DFT results

## BaFeTeO6 [P312]
MACE-MPA-0 (machine-learned potential) results
second-order elastic constant C44: 27.64 GPa
Poisson's ratio (Voigt–Reuss–Hill average): 0.278
longitudinal wave velocity of the polycrystalline aggregate: 4.772 km/s
vt (polycrystal): 2.648 km/s
Debye temperature from elastic constants: 349.3 K

## Rb2GeClBr3 [Immm]
optB88-vdW results
volume per atom: 35.1 Å3/atom

## GeSi5C6 [Cm]
rVV10 results
mean density of states in a window of roughly ±0.4 eV centred on EF: 0.087 states/eV per atom

## V2W5(001) slab [C2/m], 13.7 Å film
r2SCAN+SOC results
calculated band-gap energy: 0.00 eV